Simulation summary

compound	theory	result
one adsorbed Zr atom on the bare (100) surface of TaC	r²SCAN+rVV10	distance to the closest C atom at the energetically most favorable site 2.06 Å; z_ad − z_top(clean) at the lowest-energy site 2.01 Å; atoms-in-molecules (AIM) charge at the lowest-energy site 0.76 e; adatom spin moment magnitude (Hirshfeld) at the preferred adsorption site 0.89 μB
one Ti adatom on graphene stretched biaxially by 3%	r²SCAN+rVV10	shortest distance to an C atom at the transition state of the lowest-barrier hop 2.21 Å; height h at the TS of the most favorable hop, above the top atom of the clean surface 2.12 Å; net Bader charge at the saddle point of the lowest-energy hopping path 0.72 e; magnitude of the Hirshfeld atomic spin population N↑ − N↓ of the adatom at the easiest hop's saddle point 2.85 μB